{"formula": "AlN", "case": "Be–Hf defect pair (Be_Al–Hf_Al), minimum-energy configuration at every charge state", "xc": "HSE06", "remark": "its two charges lie on unlike sites or axes; not checked against measurements", "transition level above the valence band top at a hydrostatic volume change of -1.5% (+1/0) [eV]": 0.384, "transition level above the valence band top at a hydrostatic volume change of +1.5% (+1/0) [eV]": 0.512, "transition level above the valence band top at -2% biaxial strain in the (001) plane (+1/0) [eV]": 0.624, "transition level above the valence band top at +2% biaxial strain in the (001) plane (+1/0) [eV]": 0.236, "transition level above the valence band top at -1% strain under uniaxial stress along [100] in the most favourable orientation (+1/0) [eV]": 0.487, "transition level above the valence band top at +1% strain under uniaxial stress along [100] in the most favourable orientation (+1/0) [eV]": 0.411}
{"formula": "amorphous oxide of In and Ga in the atomic ratio 2:1", "case": "O atom (bonded to 2 In and 1 Ga; 2.94 Å from the defect) at an O vacancy holding one H (charge +1; as H on metal; the missing O was bonded to 4 In; nearest metals In at 2.1 Å, In at 2.1 Å, In at 2.4 Å, In at 2.5 Å and Ga at 3.4 Å)", "xc": "LAK on r2SCAN geometries", "remark": "such values missed their lab check; a learned potential made the glass", "quadrupole coupling C_Q of ¹⁷O [MHz]": 3.86}
{"formula": "GaAs", "case": "vacancy–H defect pair (Vac_As–Hᵢ), magnetic moment 0 μB in charge state 0 and 1 μB in charge state -1, metastable configuration in charge states 0 and -1", "xc": "HISS", "remark": "one charge is never the lowest (negative U)", "mass-weighted displacement ΔQ between the charge states (0/-1) [amu^½ Å]": 4.96, "largest displacement of an atom between the charge states (0/-1) [Å]": 0.54}
{"formula": "amorphous oxide of Ga and Zn in the atomic ratio 1:2", "case": "H atom (neighbours Ga at 1.59 Å (which has 4 O), Ga at 2.11 Å (4 O); nearest O at 2.52 and 2.62 Å) at an O vacancy holding two H (charge +2; as one H on metal and a hydroxyl; the missing O was bonded to 2 Ga and 1 Zn; nearest metals Ga at 1.9 Å, Ga at 1.9 Å, Ga at 2.9 Å, Zn at 3.0 Å and Zn at 3.3 Å)", "xc": "HSE06 on r2SCAN geometries", "remark": "such values missed their lab check, which had only other elements; a learned potential made the glass", "quadrupole coupling C_Q of ²H [MHz]": 0.083, "field-gradient asymmetry η": 0.06}
{"formula": "BN", "sg": "F-43m", "case": "H on N's site, neutral, H relaxed off the site", "xc": "HSE06", "remark": "from a small supercell, whose images affect the defect strongly", "distance from H to B (the nearest B among the neighbors of H and of its starting site) [Å]": 1.11, "distance from H to B (the 2nd to 4th nearest B among the neighbors of H and of its starting site) [Å]": 1.95}
{"formula": "rutile TiO₂", "case": "Ga–vacancy defect pair (Ga_Ti–Vac_O), charge 0, spin 1/2, about C1 symmetry, nucleus: Ti with 6 O at 1.86 to 2.03 Å, 2.83 Å from the atom with the most spin", "xc": "HSE06", "remark": "the defect's images may have set the spin's place", "net spin on the atom (in its Voronoi cell) [electrons]": 0.081, "net s spin on the atom (in its PAW sphere) [electrons]": 0.001, "net d spin on the atom (in its PAW sphere) [electrons]": 0.081}
{"formula": "gas-phase reaction CoCp(CO) + Si(OH)3(Si(OH)3) → Co(Si(OH)3)2Cp(CO)", "case": "second reactant: a molecular model of an oxygen vacancy, which is an Si-Si bond; surface modeled: silica", "xc": "ωB97X-D3(BJ)", "Hirshfeld charge on the Co in the first reactant [e]": 0.15, "Si-Si distance (reacting bond in the second reactant) [Å]": 2.32, "Si-Si Mayer bond order (reacting bond in the second reactant)": 0.88, "Hirshfeld charge on the Si at the reaction site in the second reactant [e]": 0.42}
{"formula": "GaN", "case": "Mn–F defect pair (Mn_Ga–Fᵢ), charge 0, spin 3/2, about Cs symmetry, nucleus: Ga with 4 N at 1.93 to 1.94 Å, 3.26 Å from the atom with the most spin, mean of 2 alike", "xc": "HSE06", "quadrupole coupling eQVzz/h of ⁶⁹Ga [MHz]": 4.61, "field-gradient asymmetry η": 0.45, "net spin on the atom (in its Voronoi cell) [electrons]": 0.009, "net s spin on the atom (in its PAW sphere) [electrons]": 0.004, "net p spin on the atom (in its PAW sphere) [electrons]": 0.008, "net d spin on the atom (in its PAW sphere) [electrons]": -0.001}
{"formula": "amorphous oxide of In and Ga in the atomic ratio 3:1", "case": "In atom (bonded to 6 O; 3.91 Å from the defect) at an O vacancy holding two H (charge 0; as two H on metals; the missing O was bonded to 3 In and 1 Ga; nearest metals In at 2.1 Å, Ga at 2.2 Å, In at 2.3 Å, In at 2.4 Å and In at 3.3 Å)", "xc": "LAK on r2SCAN geometries", "remark": "such values missed their lab check, which had only other elements; a learned potential made the glass", "quadrupole coupling C_Q of ¹¹⁵In [MHz]": -161}
{"formula": "the reaction Co(acac)3* → Co(acac)2* + acac* on Co(0001)", "case": "acac: acetylacetonate", "xc": "harmonic transition-state theory on rev-vdW-DF2", "remark": "this method missed its lab check on barriers; close to its periodic image, so may depend on the cell's size; it probably has a faster way to split; no saddle, and the path may rise further", "log10 of the forward rate constant in s⁻¹ (200 °C)": 9.9, "log10 of the forward rate constant in s⁻¹ (300 °C)": 10.4, "log10 of the forward rate constant in s⁻¹ (400 °C)": 10.7, "log10 of the backward rate constant in s⁻¹ (300 °C, per site at unit coverages)": 6.8, "log10 of the reaction probability per collision from the gas (300 °C)": 0.0}
{"formula": "a-InGaZnO (In:Ga:Zn = 2:3:1)", "case": "metal atom (of those within 4 Å) whose 1s level changes most at an O vacancy (charge +2)", "xc": "HSE06 ΔSCF on r2SCAN geometries", "remark": "not checked against measurements; a learned potential made the glass; without the cell's charged background, about 0.2 eV higher per unit of positive charge; some sites include a lasting rearrangement of the glass", "core-level In 3d binding-energy shift (relative to its element's mean in the defect-free film, mean over the 4 sites where it's bonded to 4 O) [eV]": 0.66, "core-level In 3d binding-energy shift (relative to its element's mean in the defect-free film, mean over the 9 sites where it's bonded to 5 O) [eV]": 0.52, "core-level Zn 2p binding-energy shift (relative to its element's mean in the defect-free film, mean over 4 sites where that is Zn) [eV]": 0.44, "core-level Zn 2p binding-energy shift (relative to its element's mean in the defect-free film, lowest of 4 sites where that is Zn) [eV]": 0.01, "core-level Zn 2p binding-energy shift (relative to its element's mean in the defect-free film, highest of 4 sites where that is Zn) [eV]": 0.96}
{"formula": "amorphous oxide of Ga and Zn in the atomic ratio 1:1", "case": "O atom (bonded to 3 Ga and 1 Zn at 1.92 to 2.22 Å), non-defective cell, melt-quench realization 5", "xc": "r2SCAN with semicore states", "remark": "such values missed their lab check; a learned potential made the glass", "quadrupole coupling C_Q of ¹⁷O [MHz]": 3.70}